Within GGA-PBEsol, a germanium atom occupying a gallium lattice site (GeGa) (9-fold site) in Sr<sub>2</sub>Ga<sub>2</sub>Al intermetallic [C2/m] (1/12 substitution) is found to have a substitutional energy of -0.59 eV.

An indium atom occupying a germanium lattice site (InGe) in Ag<sub>2</sub>GeSiTe<sub>4</sub> [Fmm2] (1/4 substitution) was studied in r²SCAN, where its substitutional energy equals -0.81 eV.

Hf<sub>2</sub>GeN [P6<sub>3</sub>/mmc] was studied in GGA-PBEsol, where its lowest ω<sub>opt</sub>(Γ) (< 0 if imaginary) equals 63.47 1/cm.

Within GGA-PBEsol, a (11-20)-oriented surface of Ti<sub>2</sub>Ta<sub>2</sub>Ru<sub>3</sub>Cu intermetallic [R3m] (10.9 Å thick layer) is found to have an electron work function of 4.52 eV.

TiWCo6Al4 [Pmmm] was studied in r²SCAN, where its ΔH<sub>f</sub> equals -0.43 eV per atom.

Within GGA-PBEsol, a thin (001)-oriented layer of Mg<sub>5</sub>TiIr<sub>6</sub> intermetallic (approximately 13 Å thick, {110} in cubic notation, with zinc replacing the outermost magnesium) is found to have a D(E) averaged from about 0.2 eV below to about 0.2 eV above E<sub>F</sub> of 0.484 states/eV per atom.

a Zn<sub>6</sub>S<sub>5</sub>Se(10-10) slab [P31m] (11.4 Å thick layer) was studied in r²SCAN, where its specific surface energy equals 0.49 J/m^2.

Within r2SCAN+rVV10, the cobalt zirconium titanium germanide Co<sub>2</sub>Zr<sub>2</sub>TiGe<sub>4</sub> [Cm] (remark: doubtful: it includes the strain energy of another functional's geometry) is found to have a ΔH<sub>f</sub> of -0.59 eV per atom.

A thin (0001)-oriented layer of Ca<sub>4</sub>Pt<sub>2</sub>Pd intermetallic (~8 Å thick, indexed on the ordered crystal's axes, outermost Ca replaced by Sr) was studied in r²SCAN (remark: doubtful), where its electron work function equals 2.31 eV.

A germanium atom occupying a silicon lattice site (GeSi) in Ti<sub>3</sub>SiN<sub>2</sub> [P6<sub>3</sub>/mmc] (1/8 substitution) was studied in DFT-LDA, where its D(E) averaged from about 0.4 eV below to about 0.4 eV above E<sub>F</sub> equals 0.405 states/eV per atom.

Within vdW-DF2, a (100)-oriented surface of Ni<sub>4</sub>Au<sub>3</sub> intermetallic [I4/mmm] (6.9 Å thick layer) is found to have a magnetization M of 0.35 Bohr magnetons per atom.

The neutral gold vacancy (VAu) in LaHfAu<sub>2</sub>Ga<sub>2</sub> intermetallic [Amm2] (calculated in a cell of 24 atoms) was studied in r2SCAN+SOC (remark: doubtful: the average over energy may be far from the value at the Fermi level itself, and can even change the other way), where its D(E) averaged from about 0.4 eV below to about 0.4 eV above E<sub>F</sub> equals 0.611 states/eV per atom.

Within HSEsol, the (010) surface of TiMo3 [Cmmm] (11.2 Å film) is found to have an electron work function of 4.65 eV.

Within GGA-PBEsol, PdAuIn<sub>4</sub> intermetallic [P4/mmm] is found to have a lowest ω<sub>opt</sub>(Γ) (< 0 if imaginary) of 67.23 1/cm.

the lanthanum osmium rhodium silicide La<sub>2</sub>OsRhSi<sub>4</sub> [Pm] was studied in r²SCAN, where its cell volume per atom equals 19.1 Å³/atom.

Within GGA-PBEsol, Ni<sub>6</sub>AuAg<sub>3</sub>Sn<sub>2</sub> intermetallic [P3m1] (remark: doubtful) is found to have a D(E) averaged from about 0.4 eV below to about 0.4 eV above E<sub>F</sub> of 0.891 states/eV per atom.